With DFT (r2SCAN), we obtain for Cs2InF5 in P4/mmm a total magnetic moment per atom of 0.0 μ_B/atom.

Calculations on Ca1 Cd1 Li1 in Imm2 with DFT (r2SCAN) yield a total magnetic moment per atom of 0.0 μ_B/atom.

With DFT (PBE), we obtain for LiMgCuSi2 in R3m a total magnetic moment per atom of 0.0 μ_B/atom.

Calculations on N3 Nb1 Ti2 in Immm with DFT (r2SCAN) yield a total magnetic moment per atom of 0.0 μ_B/atom.

With hybrid DFT (HSE06), we obtain for As1 Be1 P1 in P2₁ a total magnetic moment per atom of 0.0 μ_B/atom.

Calculations on zirconium nitride chloride (ZrNCl) in P4/nmm with r²SCAN+D4 yield a total magnetic moment per atom of 0.0 μ_B/atom.

With r²SCAN+rVV10, we obtain for ordered In₀.₅Ga₀.₅S in Pmn2₁ a total magnetic moment per atom of 0.0 μ_B/atom.

With r²SCAN+rVV10, we obtain for Tl2HgS2 in Pbam a total magnetic moment per atom of 0.0 μ_B/atom.

Calculations on HfRhPdGa in F-43m with DFT (r2SCAN) yield a total magnetic moment per atom of 0.0 μ_B/atom.

With r²SCAN+rVV10, we obtain for bismuth monoselenide (BiSe) in Fm3̄m a total magnetic moment per atom of 0.0 μ_B/atom.

With r²SCAN+rVV10, we obtain for BaPb2S3 in I4/mmm a total magnetic moment per atom of 0.0 μ_B/atom.

With r²SCAN+rVV10, we obtain for Al1 Cu1 Li2 in P4/nmm a total magnetic moment per atom of 0.0 μ_B/atom.

With DFT (r2SCAN), we obtain for PdCu2H2 in I-4m2 a total magnetic moment per atom of 0.0 μ_B/atom.

With r²SCAN+rVV10, we obtain for Bi2 Fr2 Sn1 in Ibam a total magnetic moment per atom of 0.0 μ_B/atom.

With DFT (PBEsol), we obtain for VCoP in Pnma a total magnetic moment per atom of 0.0 μ_B/atom.

Calculations on calcium niobium oxynitride (CaNbO₂N) in I4cm with DFT (r2SCAN) yield a total magnetic moment per atom of 0.0 μ_B/atom.